1. gas-phase ion-pair formation e⁻ + TaF5(PMe3) → TaF5⁻ + PMe3⁺ + e⁻: r²SCAN-D4//ωB97X-D3(BJ) (remark: not checked against measurements) thermochemical reaction threshold ΔE(0 K) 7.74 eV
2. non-crystalline In-Zn oxide of metal composition In:Zn = 1:2, O atom (bonded to 1 In and 2 Zn; to 2 In and 2 Zn without the defect; 1.59 Å from the defect) at interstitial H (charge -1; as a hydroxyl; nearest metals In at 2.6 Å, Zn at 2.7 Å, In at 2.8 Å, Zn at 2.8 Å and Zn at 2.9 Å): LAK on r²SCAN geometries (remark: such values missed their lab check; a learned potential made the glass; metals trap two of the electrons, and in HSE06 such forms are almost never as stable as charge +1; includes a lasting rearrangement of the glass) oxygen-17 quadrupolar coupling C_Q -2.58 MHz